We ran DFT-PBEsol on AlInS$_{3}$ (No. 155) and found that its CBM effective mass is 0.14 m_e. When a two-dimensional structure of CaFCl (No. 156) (1 layer) is calculated with rVV10, the CBM effective mass is 0.85 m_e. We ran PBE+D3 on a two-dimensional structure of gamma-gallium selenide (No. 160) (1 layer) and found that its CBM effective mass is 0.15 m_e. When CsGeBr$_{2}$Cl (No. 8) is calculated with DFT-r2SCAN, the CBM effective mass is 0.25 m_e. When NbTa$_{6}$SbN$_{8}$O$_{8}$ (No. 1) is calculated with DFT-PBE (remark: doubtful), the CBM effective mass is 1.99 m_e. When a two-dimensional structure of manganese disulfide (No. 2) (1 layer) is calculated with DFT (LDA) (remark: doubtful), the CBM effective mass is 6.98 m_e. We ran DFT (LDA) on lithium orthosilicate (No. 63) and found that its CBM effective mass is 0.65 m_e. When Zn$_{2}$Mg$_{2}$Cd$_{4}$Se$_{3}$Te$_{5}$ (No. 6) is calculated with GLLB-SC, the CBM effective mass is 0.12 m_e. When Rb$_{3}$CsF$_{4}$ (No. 221) is calculated with DFT-r2SCAN, the CBM effective mass is 0.47 m_e. We ran DFT-PBEsol on ZnCdMgO$_{3}$ (No. 12) and found that its CBM effective mass is 0.20 m_e. We ran DFT-PBE on a sheet of Bi2S3 and found that its CBM effective mass is 0.15 m_e. We ran rev-vdW-DF2 on Sb2S3 (R-3m) (remark: doubtful: the gap is so narrow that the bands may be inverted) and found that its CBM effective mass is 0.18 m_e.